## S + Re system (two neutral atoms in free space), lowest electronic state found, head-on collision, by centre-of-mass energy
scalar-relativistic LDA results
remark: not checked against measurements
apsis of the collision at 300 eV: 0.815 Å
apsis of the collision at 1000 eV: 0.582 Å
apsis of the collision at 3000 eV: 0.4114 Å

## gaseous 4-FC6H4NH2⁺, doublet, cation of: 4-fluoroaniline
ωB97X-D3(BJ) results
sum of Hirshfeld atomic charges in the NH<sub>2</sub> group: 0.34 e
lowest Hirshfeld charge on any C atom not bonded to H: 0.11 e
maximum Hirshfeld charge q of an individual C atom lacking a bond to H: 0.16 e
Hirshfeld partial charge of each CH moiety: 0.10 e
net atomic charge of fluorine in the Hirshfeld scheme: -0.01 e
Hirshfeld spin population on the NH<sub>2</sub> group: 0.29

## HfO<sub>2</sub> with the monoclinic P21/c structure, La acceptors on 12.5% of the cation sublattice, O-site vacancies (3.12%) providing charge compensation, clamped to the polar phase's (001) plane at 0% biaxial strain, in its own lowest orientation, one quasi-random Hf28La4O62 cell
r²SCAN+rVV10 results
remark: not checked against measurements
pseudocubic short-axis length: 5.094 Å
pseudocubic lattice parameter b<sub>pc</sub>, with a<sub>pc</sub> ≤ b<sub>pc</sub> ≤ c<sub>pc</sub>: 5.269 Å
longest pseudocubic lattice parameter: 5.328 Å

## H<sub>2</sub> on am-SiO<sub>2</sub> with a surface OH concentration of 4.1×10¹⁴ cm⁻², coverage 0.69 per nm², intact
r²SCAN+rVV10 results
remark: this method missed its lab check; one small patch, and a learned potential made the glass; the surface is metastable, as it has a lower form
adsorption energy (negative if bound): -0.11 eV